First-principles data

WC-type VN | DFT (PBE) | density of states at the Fermi energy 0.129 states/eV per atom | energy relative to the rock-salt phase -197.2 meV atom⁻¹
PtNiSi in P6$_{3}$/mmc, at a pressure of 10 GPa | DFT (PBE) | density of states at the Fermi energy 0.566 states/eV per atom
Ag$_{5}$As in R32, (0001) in-plane biaxial strain of -0.8% | DFT (PBEsol) | density of states at the Fermi energy 0.301 states/eV per atom | E(ε) − E(0) 1.028 meV atom⁻¹ | mean in-plane normal stress in the tension-positive convention -1.205 GPa
Zn2AsI in P-6m2, at 2 GPa | DFT (PBE) | density of states at the Fermi energy 0.201 states/eV per atom | mean Fermi speed 5.675 10⁵ m/s
WSeTe in P3m1, at a pressure of 2 GPa | PBE+D3(BJ) | density of states at the Fermi energy 0.300 states/eV per atom | mean Fermi speed 3.663 10⁵ m/s
HgPb$_{2}$Sn in Cm | r2SCAN meta-GGA | density of states at the Fermi energy 0.498 states/eV per atom | mean Fermi speed 10.25 10⁵ m/s
Bi2SbS3 in P-3m1, at 1 GPa | LAK (remark: doubtful) | density of states at the Fermi energy 0.480 states/eV per atom
NaEuCd2 in P4/mmm | DFT (PBEsol) | density of states at the Fermi energy 0.858 states/eV per atom | spin polarization ratio near the Fermi energy 6.94 % | largest local magnetic moment (spin contribution) 6.815 μ_B
CuSbS2 in C2/m | PBEsol+D3(BJ) | density of states at the Fermi energy 0.147 states/eV per atom
NbGe$_{2}$ in Fddd | AM05 | density of states at the Fermi energy 0.440 states/eV per atom
ZrVC2 in P4/mmm | DFT (PBEsol) | density of states at the Fermi energy 0.478 states/eV per atom | mean Fermi speed 4.044 10⁵ m/s | Voigt–Reuss–Hill shear modulus 183.2 GPa | Young's modulus (Voigt–Reuss–Hill average) 444.6 GPa | C11 489.7 GPa | C12 171.4 GPa
TiNi in P4/nmm | DFT (PBEsol) | density of states at the Fermi energy 1.152 states/eV per atom | mean Fermi speed 2.062 10⁵ m/s
TaMoS$_{2}$Se$_{2}$ in P3m1, at a pressure of 3 GPa | DFT-LDA | density of states at the Fermi energy 0.504 states/eV per atom
rock-salt NbC in Fm-3m | DFT-LDA | density of states at the Fermi energy 0.360 states/eV per atom | mean Fermi speed 8.224 10⁵ m/s
NbSn$_{2}$S$_{3}$Se$_{3}$ in P3m1 | PBE+D3(BJ) | density of states at the Fermi energy 0.291 states/eV per atom
CoIr$_{3}$Si$_{4}$ in Pm, lattice fixed to that of CoNi$_{3}$Si$_{4}$ | DFT (PBEsol) | density of states at the Fermi energy 0.455 states/eV per atom
TiS$_{2}$ in P6$_{3}$/mmc, at a pressure of 4 GPa | DFT (PBE) | density of states at the Fermi energy 0.297 states/eV per atom
GeSnC in P3m1 | DFT (PBE) | density of states at the Fermi energy 0.309 states/eV per atom
NiIrSi2 in P21, at 12 GPa | DFT (PBE) | density of states at the Fermi energy 0.330 states/eV per atom
BiVO$_{4}$ in P$\bar{4}$m2, at a pressure of 10 GPa | WC (remark: doubtful: it relaxed to a cell whose proportions differ from the given one's by over 8%) | density of states at the Fermi energy 0.549 states/eV per atom
VRe$_{2}$Sn in Ama2 | DFT (PBE) | density of states at the Fermi energy 0.847 states/eV per atom
TaNbCN in Cm | r2SCAN meta-GGA | density of states at the Fermi energy 0.512 states/eV per atom | mean Fermi speed 3.686 10⁵ m/s
MgSn$_{3}$ in P6$_{3}$/mmc | DFT (PBEsol) | density of states at the Fermi energy 0.581 states/eV per atom
AgCuAl$_{2}$ in P2/m | r2SCAN meta-GGA | density of states at the Fermi energy 0.284 states/eV per atom | mean Fermi speed 9.301 10⁵ m/s